CoIr3Sb4TeSe3 (R3) was studied in vdW-DF (remark: doubtful: it includes the strain energy of another functional's geometry), where its formation energy equals -0.10 eV per atom. RbLiCdF6 (P312) was studied in PET-MAD-S 1.6 (machine-learned potential), where its formation energy equals -2.11 eV per atom.